Computed values

[MACE-MPA-0 (machine-learned potential)] AgLa2P2O (No. 12) (remark: without LO-TO splitting): highest optical phonon frequency at Γ = 429 cm^-1
[rVV10] Zn2CdSTeSe (No. 8) (remark: doubtful: it includes the strain energy of another functional's geometry): alloy formation enthalpy from the P3m1 parent compounds CdZn2STe2 and CdZn2SSe2 = 5.590 meV/atom
[HSE06+BSE] Al2LuLaO6 (No. 123): BSE refractive index at 589 nm = 2.152
[DFT (PBEsol)] SnTi8 (No. 139), neutral V_Ti center (next to 2 Sn and 10 Ti), periodic cell with 27 atoms: density of states within about 0.4 eV of the Fermi energy = 1.294 states/eV per atom
[DFT (PBEsol)] Au9Ti (No. 12), (010)-oriented surface, 8.0 Å thick film: E_surf = 1.41 J/m^2
[DFT-LDA] ZnNa2PH (No. 11), (100)-oriented surface, 12.0 Å thick film: CBM depth below vacuum = 1.46 eV
[PET-OMat-S+D3(BJ) (machine-learned potential)] BiSbSeTe2 (No. 160): ΔH_f = -0.21 eV atom⁻¹
[r²SCAN+SOC] Ta4MoS3Se7 (R3m): density of states within about 0.4 eV of the Fermi energy = 0.500 states/eV per atom
[HSEsol] SnPbMgSe3 (No. 156), (11-20)-oriented surface, 6.2 Å thick film: CBM depth below vacuum = 4.02 eV
[DFT (PBEsol)] Al5Cu2CoRu2 (No. 99), neutral Co_Cu center (next to 8 Al, 5 Cu and 1 Ru), periodic cell with 40 atoms (remark: doubtful): net μ_spin per cell = 0.520 μB, maximum atom-resolved spin moment = 0.191 μB
[DFT (r2SCAN)] AlV4Se8 (No. 216), (001)-oriented surface, 10.1 Å thick film: calculated band gap E_g = 0.55 eV
[r²SCAN+D3(BJ)] Ga2TeSe, neutral V_Se center in a sheet, periodic cell with 32 atoms: calculated widest DOS gap near the Fermi level E_F = 0.899 eV, calculated energy gap between occupied and unoccupied states = 0.899 eV